Simulation summary

When the etch step (*O)3Si(OH) + HF(g) + NH3(g) → (*O)2SiF(OH) + *OH + NH3(g) (HF breaking the Si-O back bond, with NH3 as the proton's relay) on amorphous SiO2 surface with OSiMe3 and OH coverages of 2.1 and 2.1 nm⁻², respectively (at the Si that starts bonded to O at 1.60, O at 1.61, O at 1.62 and O at 1.65 Å, whose 1.61 Å bond breaks, 1.45 nm² cell) is calculated with r2SCAN+rVV10 (remark: not checked against measurements; a proton is already shared or passed in the adsorbed state; one patch of a glass that a learned potential made; one site of one small amorphous model), the total binding energy of the two coadsorbed reactants relative to the free molecules and surface (negative if bound) is -1.56 eV. We ran RPBE//r2SCAN+rVV10 on the etch step *GaF2 + *N + HF(g) + H2O(g) → *GaF2-F + *N-H + H2O(g), where F is shared with Ga (HF splitting its H-F bond over GaF2 and N, with H2O as the proton's relay) on GaN(0001), with three F for every four top Ga atoms (1.05 nm² cell) (remark: not checked against measurements; the polar slab has an unscreened field) and found that its total binding energy of the two co-adsorbed molecules before reaction (negative if bound) is -1.88 eV. When the etch step (*N)2(*NH)Sn(NH2) + HF(g) + H2O(g) → (*N)2(*NH)SnF + H2O(g) + NH3(g) (HF replacing NH2, with H2O as the proton's relay; Sn in place of the reacting Si atom) on β-Si3N4(0001) surface with 6.0 NH2 groups and 6.0 NH groups per nm² (1.50 nm² cell) is calculated with HSE06-D3(BJ)//r2SCAN+rVV10 with a CCSD(T) cluster correction (remark: not checked against measurements; a proton is already shared or passed in the adsorbed state), the total binding energy of the two coadsorbed reactants relative to the free molecules and surface (negative if bound) is -1.13 eV. When the etch step (*Ge)GeF3 + HF(g) + NH3(g) → *GeH + GeF4(g) + NH3(g) (HF breaking the last Ge-Ge back bond, with NH3 as the proton's relay; once the site has reacted with 2 HF) on H/Ge(100)-(2×1) with H-Ge-Ge-H dimers (1.28 nm² cell) is calculated with rev-vdW-DF2//r2SCAN+rVV10 (remark: not checked against measurements), the total binding energy of the two coadsorbed reactants relative to the free molecules and surface (negative if bound) is -1.17 eV. We ran RPBE//r2SCAN+rVV10 on the etch step *TiF + *O + HF(g) + HF(g) → *TiF-F + *O-H + HF(g), where F is shared with Ti (HF splitting its H-F bond over TiF and O, with a second HF as the proton's relay) on fluorinated anatase TiO2(101) with 5.2 terminal and 5.2 bridging F per nm² (at a site with one Ti that starts bonded to O at 1.86, O at 1.93, O at 1.93, O at 1.96, O at 2.00 and F at 1.98 Å, 1.16 nm² cell) (remark: not checked against measurements) and found that its total binding energy of the two coadsorbed reactants relative to the free molecules and surface (negative if bound) is -0.12 eV, its ΔE_rxn with reactants and products at infinite separation is 1.28 eV, its reaction energy ΔEr (free reactants to adsorbed products, desorption excluded) is 1.29 eV and its desorption energy E_des of the volatile product is 0.00 eV. We ran r2SCAN+rVV10 on the etch step *Y + *OH + HCl(g) + H2O(g) → *Y-Cl + H2O(g) + H2O(g) (HCl turning OH into H2O, with H2O as the proton's relay) on hydroxylated bixbyite Y2O3(111), with 3.1 bridging OH per nm² (1.94 nm² cell) (remark: not checked against measurements) and found that its total binding energy of the two co-adsorbed molecules before reaction (negative if bound) is -1.09 eV, its ΔE (separated reactants → separated products) is -1.10 eV, its energy of the adsorbed products relative to the separated reactants, before desorption is -2.82 eV and its co-desorption energy of the two gaseous products is 1.72 eV. When the etch step *Zn + *SH + HF(g) + NH3(g) → *Zn-F + H2S(g) + NH3(g) (HF turning SH into H2S, with NH3 as the proton's relay) on ZB ZnS(110) with H2S at one per top Zn site, one in three dissociated to SH and H (1.22 nm² cell) is calculated with ωB97M-V//r2SCAN+rVV10 (remark: not checked against measurements), the total binding energy of the two co-adsorbed molecules before reaction (negative if bound) is -1.23 eV and the ΔE (separated reactants → separated products) is 0.16 eV. We ran RPBE//r2SCAN+rVV10 on the etch step *Zr + *OH + HF(g) + H2O(g) → *Zr-F + H2O(g) + H2O(g) (HF turning OH into H2O, with H2O as the proton's relay) on hydroxylated monoclinic ZrO2(-111) slab with 2.3 terminal OH, 2.3 bridging OH and 2.3 H2O per nm² of surface (1.33 nm² cell) (remark: not checked against measurements) and found that its total binding energy of the two coadsorbed reactants relative to the free molecules and surface (negative if bound) is -0.73 eV, its ΔE_rxn with reactants and products at infinite separation is -0.45 eV, its ΔEr for the most favorable site identified (isolated reactants → isolated products) is -0.57 eV and its reaction energy ΔEr (free reactants to adsorbed products, desorption excluded) is -1.16 eV.